Calculated properties

HSE06 predicts that Sc2Rh4GaAl (P4/mmm, no. 123) has a formation energy from the elements of -1.30 eV atom⁻¹.
r²SCAN predicts that In2Ga2PAs3 (F-43m) has a calculated lowest direct bandgap of 0.323 eV.